Computed values

Within DFT-PBEsol, the band of the O-H stretch of OH bonded to two Al (the lower in wavenumber of 2 such; one mode per cell) at the reacting site before the step O-H* + O-HfCl3* → (O)2HfCl2* + HCl (earlier: HfCl4 binds at O-H and loses Cl as HCl) on α-Al2O3(0001) (hydroxylated, bridging OH: 15.3 nm⁻²) (lateral cell size 1.4 nm²) (remark: not checked against measurements) is found to have an infrared intensity I⊥ (per cell, field perpendicular to the surface plane) of 9.2 km/mol.

Within r2SCAN+rVV10, the band of the bend of SiH bonded to three Si (10 modes per cell) at the reacting site before the step Si-H* + Hf(NEtMe)4 → Si-Hf(NEtMe)3* + HNEtMe on hydrogen-terminated silicon (111) with one hydrogen atom on every surface atom (lateral cell size 1.2 nm²) (remark: not checked against measurements; this method's intensities are noisy on Si and Ge, and weak ones by twofold or more) is found to have an infrared intensity I⊥ (per cell, field perpendicular to the surface plane) of 1.3 km/mol.

Within DFT-PBEsol, the band of the Si-O stretch of O bonded to Hf and Si (mixed with the Hf-O stretch of O bonded to Hf and Si; one mode per cell) at the reacting site before the step O-HfCl3* + H2O → O-HfCl2(OH)* + HCl (earlier: HfCl4 binds at O-H and loses Cl as HCl) on α-cristobalite SiO2(101) with 4.9 single silanols per nm² (1.6 nm² cell) (remark: not checked against measurements) is found to have an infrared intensity I⊥ (per cell, field perpendicular to the surface plane) of 320 km/mol.

Within r2SCAN+rVV10, the band of the symmetric Hf-Cl stretch of Cl bonded to Hf (one mode per cell) at the reacting site after the step C-H* + HfCl4 → C-HfCl3* + HCl on diamond(111) with 1 ML of H (one on each surface C atom) (lateral cell size 0.9 nm²) (remark: not checked against measurements; the product may have lower forms; less sure, as it couples to atoms that were held) is found to have an infrared intensity I⊥ (per cell, field perpendicular to the surface plane) of 18 km/mol.

The band of the antisymmetric N-H stretch of weakly hydrogen-bonded NH2 bonded to Si (4 modes per cell) at the reacting site before the step N-MoF5* + N2H4 → N-MoF4(NHNH2)* + HF (earlier: MoF6 binds at N-H and loses F as HF; one surface proton had also moved) on NH2/NH-terminated β-Si3N4(0001) (6.0 NH2 nm⁻², 6.0 NH nm⁻²) (lateral cell size 1.5 nm²) was studied in DFT-PBEsol (remark: not checked against measurements; rough, from few k-points), where its IR band intensity per simulation cell (sum over both field directions parallel to the surface) equals 420 km/mol.

The band of the bend of OH bonded to two Hf (the lower in wavenumber of 2 such; one mode per cell) at the reacting site before the step Mo(CO)6 → Mo(CO)5* + CO on hydroxylated monoclinic HfO2(-111) with terminal and bridging OH densities of 2.3 and 2.3 nm⁻² respectively (lateral cell size 1.3 nm²) was studied in DFT-PBEsol (remark: not checked against measurements), where its infrared intensity I⊥ (per cell, field perpendicular to the surface plane) equals 26 km/mol.

The band of the symmetric C-H stretch of CH3 bonded to C (3 modes per cell) at the reacting site after the step N-H* + Hf(NEtMe)4 → N-Hf(NEtMe)3* + HNEtMe on (10-10) face of AlN whose topmost Al atoms each carry one NH2 and whose topmost N atoms each carry one H (lateral cell size 0.9 nm²) was studied in DFT-PBEsol (remark: not checked against measurements; the product may have lower forms), where its infrared intensity I⊥ (per cell, field perpendicular to the surface plane) equals 3.8 km/mol.

The band of the torsion of CH3 bonded to N (4 modes per cell) at the reacting site after the step Ge-H* + Hf(NEtMe)4 → Ge-Hf(NEtMe)3* + HNEtMe on (2×1)-reconstructed Ge(100) surface with each dimer atom capped by a single H (lateral cell size 1.3 nm²) was studied in DFT-PBEsol (remark: not checked against measurements; the product may have lower forms; rough, from few k-points), where its IR band intensity per simulation cell (sum over both field directions parallel to the surface) equals 7.9 km/mol.

Within DFT-PBEsol, the band of the in-plane vibration of H bonded to three Ru (the higher in wavenumber of 2 such; one mode per cell) at the reacting site after the step N2H4 → NHNH2* + H* (N2H4 dissociates at a bond to H) on bare Ru(0001) (1.0 nm² cell) (remark: not checked against measurements; the product may have lower forms) is found to have an infrared intensity I⊥ (per cell, field perpendicular to the surface plane) of 0.1 km/mol.

Within r2SCAN+rVV10, the band of the rock of SiH3 bonded to Si (mixed with the motion of the slab's own bonds; 2 modes per cell) at the reacting site after the step SiH4(g) → SiH3* + H* (at the two atoms of one dimer (bare Si and bare Si)) on clean Si0.5Ge0.5(001)-2×1 (2.5 nm² cell) (remark: not checked against measurements; this method's intensities are noisy on Si and Ge, and weak ones by twofold or more; the product may have lower forms) is found to have an infrared intensity I⊥ (per cell, field perpendicular to the surface plane) of 2.7 km/mol.

Within DFT-PBEsol, the band of the Hf-O stretch of O bonded to Hf and three In (mixed with the skeletal bend at In bonded to six O; one mode per cell) at the reacting site after the step O-H* + HfCl4 → O-HfCl3* + HCl on hydroxylated (111) facet of bixbyite-structured In2O3 with 3.4 bridged OH groups/nm² (lateral cell size 1.8 nm²) (remark: not checked against measurements; the product may have lower forms) is found to have an infrared intensity I⊥ (per cell, field perpendicular to the surface plane) of 110 km/mol.